DFT results

At the r²SCAN+rVV10 level, monolayer MoTe2 covered by trigonal La2O3(0001) (remark: this method missed its lab check) shows a film material's bulk k-value (static, out-of-plane) of 24.9 and an electronic contribution to the film material's bulk dielectric constant along the normal of 4.42. At the r2SCAN meta-GGA level, TiIr3 on GaP(001) shows an interface energy per unit area of 0.13 J/m2. According to r2SCAN meta-GGA, the crystalline Pt3W/amorphous Al2O3 interface, with 2 interfacial O atoms per nm² (remark: a learned potential made the glass) has a work function of the separated electrode of 5.816 eV and an unrelaxed W_ad of 2.265 J/m2. At the r²SCAN+rVV10 with HSE06 band edges level, B1 NaH(100) grown on tetragonal La2O2Te(103) shows a valence-band offset (NaH minus La2O2Te) of -1.44 eV and a conduction-band offset (NaH minus La2O2Te) of 0.84 eV. According to r²SCAN+rVV10, cubic ZnTe(110) covered by orthorhombic Si2N2O(100) has a work of separation W_sep of 0.90 J/m2, a shortest distance across the interface of 1.84 Å and an interfacial dipole energy of 0.75 eV. According to r²SCAN+rVV10, trigonal Pr2O2S(01-11) covered by orthorhombic Ru4Si3(001) has a shortest distance across the interface of 1.71 Å and an interfacial dipole energy of 1.28 eV. According to r²SCAN+rVV10, cubic GaAs(100) grown on cubic ZnSe(100), fit 2 (remark: this method missed its lab check) has a conduction-band offset (GaAs minus ZnSe) of -0.41 eV. Experimentally, the interface of GaAs with ZnSe has a conduction band offset of 0.15 eV (ZnSe's edge is the higher, film, MBE ZnSe on n-type GaAs; varies with growth conditions, tunable pump photoreflectance). According to r²SCAN+rVV10, hexagonal Nd(0001) covered by cubic LaRh2(111) has a work of separation W_sep of 2.79 J/m2, a shortest distance across the interface of 2.56 Å and a Φ(LaRh2) − Φ(Nd) of -0.37 eV. At the HSE06 + SOC level, the junction between ZnTe0.6875Se0.3125 and Cd0.4375Hg0.5625S, pseudomorphic on InP(001) shows a conduction-band offset (Cd0.4375Hg0.5625S minus ZnTe0.6875Se0.3125) of -1.648 eV, a valence-band offset (ZnTe0.6875Se0.3125 minus Cd0.4375Hg0.5625S) of 0.838 eV, a calculated bandgap of ZnTe0.6875Se0.3125 of 1.854 eV and a calculated bandgap of Cd0.4375Hg0.5625S of 1.044 eV. At the r²SCAN+rVV10 with HSE06 band edges level, the interface between In(101) and rutile-type SnO2(110) shows an E_c − E_F at the interface of -0.31 eV. At the r²SCAN+rVV10 with HSE06 band edges level, B1 MgO(100) grown on SiO2(001) (I-42d) shows a valence-band offset (MgO minus SiO2) of 1.55 eV and a conduction-band offset (MgO minus SiO2) of 0.42 eV. According to r2SCAN meta-GGA, the SiGe–amorphous La0.7Al0.3O1.5 interface (remark: a learned potential made the glass; this method failed its lab check) has an insulator density of 5.406 g/cm3 and an electronic contribution to the insulator's dielectric constant of 3.782.